Calculated properties

With r²SCAN+rVV10//rev-vdW-DF2, we obtain for Zn(C2H5)F_ads on tungsten (110) (remark: the same calculation in rev-vdW-DF2 missed its lab check on binding energies; an adsorbate has partly split) a Gibbs free energy change on adsorption (harmonic) at 200 °C and 10 Pa of -1.23 eV, a Gibbs free energy change on adsorption (harmonic) at 300 °C and 10 Pa of -0.99 eV and a Gibbs free energy change on adsorption (harmonic) at 400 °C and 10 Pa of -0.76 eV.

With scalar-relativistic MP2, we obtain for a pair of neutral He and Cl atoms in vacuum (lowest electronic state found, relative to the separate atoms) (remark: not checked against measurements) an energy relative to the separated atoms at R = 2 Å of 0.367 eV, an energy relative to the separated atoms at R = 2.2 Å of 0.163 eV, an energy relative to the separated atoms at R = 2.4 Å of 0.065 eV and an energy relative to the separated atoms at R = 2.6 Å of 0.022 eV.

Calculations on butanethiol adsorbed on 2×1 reconstruction of Si(100) with one OH and one H coadsorbed on each dimer and OH at the same end of every dimer in a row (1.18 nm² cell) with r²SCAN+rVV10 yield a closest S···H contact, S of the molecule to H of the surface of 2.19 Å and a closest H···O contact, H of the molecule to O of the surface of 2.10 Å.

With ωB97M-V//r²SCAN+rVV10, we obtain for the reaction O-H* + HfCp2Me2 → O-Hf(C5H5)Me2* + CpH (HfCp2Me2 = bis(cyclopentadienyl)dimethylhafnium) on amorphous Al2O3 with 7.2 OH per nm² (1.11 nm² cell) (remark: not checked against measurements; one patch of a glass that a learned potential made; the slab has a lower form) an energy change of reaction from isolated reactants to adsorbed products of -1.22 eV, a net reaction energy with reactants and products at infinite separation of -0.46 eV, a ΔE_r for non-interacting reactants going to non-interacting products, with the surface annealed of -0.65 eV and a desorption energy of the gaseous by-product of 0.76 eV.